Calculated properties

We ran HSE06 on a Si vacancy with added H near the interface of SiO2 on Si(001) (model 3) (3.4 Å into the Si from interface 1) (remark: one site in one model; its rebonding leaves an atom further out short of a bond) and found that its largest Hirshfeld spin of one atom, on Si (charge state 0) is 0.57 μB. When the H-decorated V_N near the interface between HfO$_{2}$ and GaN(0001) (1.5 Å into the GaN from interface 1, the Ga face, (0001), of GaN against HfO2) is calculated with HSE06 (remark: one site in one model; shallow levels aren't counted; the passivant doesn't stay bonded at the defect; includes a wider rearrangement of the stack; its depth differs with its charge), the stable charge with the Fermi level at the VBM of GaN is 4 e and the stable charge with the Fermi level at the CBM of GaN is 0.00 e. We ran LAK ΔSCF on r²SCAN geometries on an O atom (neighbours Ga at 1.91 Å (which has 4 O), Zn at 2.01 Å (5 O), Zn at 2.03 Å (4 O), Zn at 2.09 Å (4 O); 3.14 Å from the defect) at an O vacancy holding two H (charge 0; as two H on metals; the missing O was bonded to 2 Ga and 1 Zn; nearest metals Ga at 1.7 Å, Ga at 2.9 Å, Ga at 3.1 Å, Zn at 3.6 Å and Ga at 3.7 Å) in amorphous Ga-Zn oxide (Ga:Zn = 1:1) (remark: not checked against measurements; a learned potential made the glass; includes a lasting rearrangement of the glass) and found that its core-level O 1s binding-energy shift (relative to its element's mean in the defect-free film) is 0.54 eV. When a Ga atom (neighbours O at 1.86, 1.88 and 1.94 Å; H at 1.56 Å; nearest metal Ga at 3.13 Å; 1.56 Å from the defect) at an O vacancy holding one H (charge -1; as H on metal; the missing O was bonded to 3 Ga; nearest metals Ga at 1.5 Å, Ga at 1.7 Å, Ga at 2.1 Å, Zn at 3.6 Å and Ga at 3.6 Å) in gallium zinc oxide (amorphous, 2 Ga per 1 Zn) is calculated with HSE06 on r²SCAN geometries (remark: such values missed their lab check; a learned potential made the glass; metals trap two of the electrons), the quadrupole coupling C_Q of ⁷¹Ga is 29.7 MHz and the field-gradient asymmetry η is 0.87. We ran one-shot HSE06 on r²SCAN+rVV10 orbitals and geometries on a free-standing (010) film of 6 cation layers cut from polar orthorhombic (Pca21) Hf0.5Zr0.5O2 (polar axis c, Hf and Zr in alternate planes, with 1 × (O replaced by 2 F) on each face per 27 Å² cell) (remark: not checked against measurements; the bare film is only metastable) and found that its energy change from the bare film (per O replaced by 2 F, taking up HF and giving off H2O, negative if favorable) is -2.466 eV and its change in ionisation energy from the bare film (from the bulk band edge, mean of both faces) is 1.19 eV. We ran DD-PBE0 on HSE06 geometries on Li on Zr's site in monoclinic ZrO2 (P21/c) (charge -2, spin 1/2, about C1 symmetry, nucleus: Li with 5 O at 1.93 to 2.29 Å, part of the defect, 2.18 Å from the atom with the most spin) (remark: this charge is never the stable one) and found that its isotropic ⁷Li hyperfine coupling a is -1.70 MHz, its axial ⁷Li hyperfine coupling b (A∥ = a + 2b) is 2.15 MHz, its quadrupole coupling eQVzz/h of ⁷Li is -0.08 MHz and its net spin on the atom (in its Voronoi cell) is -0.003 electrons. When Co substituting for Mo at the (211) twin boundary in C11b MoSi2 (one solute atom per 0.85 nm²) is calculated with PBEsol (remark: not checked against measurements), the segregation energy from a substitutional site in bulk MoSi2 (negative if bound) (most stable site) is -0.98 eV. When Al on Si's site next to a vacancy of O in ZrSiO4 (I41/amd) (in its lowest form at each charge) is calculated with HSE06 (remark: the supercell may bias an open shell's anisotropy; it may have changed its form; not checked against measurements), the change in formation energy at +2% biaxial strain in the (001) plane (charge +2, Fermi level at the valence band top) is -284 meV.